Calculated properties

Crystal	Space group	System	Theory	Remark	Result
Mg1 O3 V1	Cmcm	neutral O vacancy defect (Va_O), Wyckoff position 4c at (0, 0.27, 0.25), O-rich limit	r2SCAN+U	-	variation of the total magnetic moment 2 μB
Au2 Ca1 O4	I4_1/a	interstitial H (H_i)	DD-RSH-CAM	further charges may be stable	(0/1+) donor level above the valence band 2.80 eV; (0/1+) donor level below the conduction band 1.36 eV